Computed values

When unstrained SiC (3C, F-43m) is measured, the hole mass is 0.45 m_e. According to r²SCAN, β-SiC (-0.75% uniaxial strain parallel to [110]) has a directional harmonic mean hole mass ⟨1/m_h*⟩⁻¹ of 0.460 m0.
At the WC level, InGa3O6 in R3 ((0001) in-plane biaxial strain of +3%, no out-of-plane cell relaxation) shows a directional harmonic mean hole mass ⟨1/m_h*⟩⁻¹ of 1.991 m0.
According to GLLB-SC, TlYS2 in R-3m has a directional harmonic mean hole mass ⟨1/m_h*⟩⁻¹ of 0.390 m0.
According to PBE, GeSi5 in P2/m (constrained to the SnSi5 lattice) has a directional harmonic mean hole mass ⟨1/m_h*⟩⁻¹ of 0.175 m0.
According to RPBE, TiSiC2 in P3m1 (remark: doubtful) has a directional harmonic mean hole mass ⟨1/m_h*⟩⁻¹ of 3.026 m0.
At the PBEsol level, Zn3TeO6 in R3 (-2.4% equibiaxial strain in (0001)) shows a directional harmonic mean hole mass ⟨1/m_h*⟩⁻¹ of 1.924 m0 and a mean in-plane stress (negative in compression) of -8.534 GPa.
At the GLLB-SC level, W2SSeTe2 in P3m1 (at 2 GPa) shows a directional harmonic mean hole mass ⟨1/m_h*⟩⁻¹ of 0.907 m0.
At the PBEsol level, Li4NaF5 in I4/mmm (remark: doubtful) shows a directional harmonic mean hole mass ⟨1/m_h*⟩⁻¹ of 2.260 m0.
According to r²SCAN, Pb2HfSnO6 in C2/m has a directional harmonic mean hole mass ⟨1/m_h*⟩⁻¹ of 1.015 m0.
According to LDA, Cs2Ge2Cl3Br3 in Cm (under +2.25% shear between [001] and [010]) (remark: doubtful: the gap is so narrow that the bands may be inverted) has a directional harmonic mean hole mass ⟨1/m_h*⟩⁻¹ of 0.029 m0.
According to LDA (VWN), MgZnSe2 in P3m1 has a directional harmonic mean hole mass ⟨1/m_h*⟩⁻¹ of 0.307 m0.
At the mBJ level, Sn2GeSiO8 in Pmmm (+1.6% uniaxial strain parallel to [100]) shows a directional harmonic mean hole mass ⟨1/m_h*⟩⁻¹ of 2.198 m0.
At the LDA level, InScZnO4 in R3m (-1% equibiaxial strain in (0001)) shows a directional harmonic mean hole mass ⟨1/m_h*⟩⁻¹ of 1.671 m0, a strain energy E_s of 2.952 meV/atom and a mean in-plane stress (negative in compression) of -3.663 GPa.
At the optB88-vdW level, Ga2TiO5 in C2/c (-0.8% uniaxial strain along [010]) (remark: doubtful) shows a directional harmonic mean hole mass ⟨1/m_h*⟩⁻¹ of 1.156 m0.
At the r²SCAN level, a freestanding sheet of GaTe (in-plane uniaxial ε = +1.5%, ⊥ shortest lattice translation) shows a directional harmonic mean hole mass ⟨1/m_h*⟩⁻¹ of 1.594 m0, a strain energy E_s of 1.433 meV/atom and a uniaxial membrane stress (negative in compression) of 0.936 N/m.
According to vdW-DF-cx, SrPbTi2O6 in P4/mmm (-3% biaxial strain in the (001) plane) (remark: doubtful) has a directional harmonic mean hole mass ⟨1/m_h*⟩⁻¹ of 0.715 m0.
At the rev-vdW-DF2 level, beta-Pb3P2O8 in R-3m (+2% biaxial strain in the (11-20) plane) (remark: doubtful) shows a directional harmonic mean hole mass ⟨1/m_h*⟩⁻¹ of 1.748 m0.
At the r2SCAN+rVV10 level, Ba3Ti2SnO9 in Cmmm (remark: doubtful) shows a directional harmonic mean hole mass ⟨1/m_h*⟩⁻¹ of 1.266 m0.
At the mBJ level, Sc2GaAlO6 in P-6m2 shows a directional harmonic mean hole mass ⟨1/m_h*⟩⁻¹ of 1.418 m0.
At the PBE level, Li2TaNbO6 in R-3 shows a directional harmonic mean hole mass ⟨1/m_h*⟩⁻¹ of 1.837 m0, a G_Hill of 98.14 GPa, a VRH Young's modulus of 239.2 GPa, an elastic stiffness c11 of 262.7 GPa and an elastic stiffness c12 of 49.05 GPa.
At the PBE level, zinc-blende AlAs (external pressure of 3 GPa) shows a directional harmonic mean hole mass ⟨1/m_h*⟩⁻¹ of 0.252 m0.
According to AM05, a freestanding sheet of VReS4 (biaxially strained in plane by -1%) has a directional harmonic mean hole mass ⟨1/m_h*⟩⁻¹ of 1.528 m0, a strain energy E_s of 2.886 meV/atom and an average in-plane stress (tensile positive) of -1.733 N/m.
According to PBE, rutile ZnF2 (+1.5% uniaxial strain parallel to [001]) (remark: doubtful) has a directional harmonic mean hole mass ⟨1/m_h*⟩⁻¹ of 3.526 m0.
At the PBE level, MgCdZn2O4 in Amm2 (-1.2% biaxial strain in the (001) plane) shows a directional harmonic mean hole mass ⟨1/m_h*⟩⁻¹ of 0.515 m0, a strain energy E_s of 2.281 meV/atom and a mean in-plane stress (negative in compression) of -2.106 GPa.
At the GLLB-SC level, Ga2InP3 in P3m1 (-1.5% biaxial strain in the (0001) plane) shows a directional harmonic mean hole mass ⟨1/m_h*⟩⁻¹ of 0.262 m0.
According to LDA, Cu2InGaS4 in I-4 (-1.5% equibiaxial strain in (001)) (remark: doubtful: the gap is so narrow that the bands may be inverted) has a directional harmonic mean hole mass ⟨1/m_h*⟩⁻¹ of 0.127 m0.
According to GLLB-SC, Ga3AlP4 in P3m1 has a directional harmonic mean hole mass ⟨1/m_h*⟩⁻¹ of 0.332 m0.
Experiment gives unstrained Se (trigonal, P3121) a hole mass of 1.4 m_e (density-of-states). According to r2SCAN+rVV10, Se in P3_121 (-3% equibiaxial strain in (0001)) (remark: doubtful) has a directional harmonic mean hole mass ⟨1/m_h*⟩⁻¹ of 0.322 m0.
At the PBE level, MgCd2S3 in P6_3mc (+2% equibiaxial strain in (10-10)) shows a directional harmonic mean hole mass ⟨1/m_h*⟩⁻¹ of 0.468 m0, a strain energy E_s of 4.471 meV/atom and a mean in-plane stress (negative in compression) of 1.549 GPa.
According to GFN1-xTB (tight binding), B1 AgCl (+1.5% uniaxial strain parallel to [110]) (remark: doubtful) has a directional harmonic mean hole mass ⟨1/m_h*⟩⁻¹ of 0.932 m0.
According to PBEsol, InGa2AlO6 in R3 (+2.4% biaxial strain in the (0001) plane) (remark: doubtful) has a directional harmonic mean hole mass ⟨1/m_h*⟩⁻¹ of 1.713 m0.
According to LDA, Mg3CdO4 in Cm has a directional harmonic mean hole mass ⟨1/m_h*⟩⁻¹ of 2.122 m0.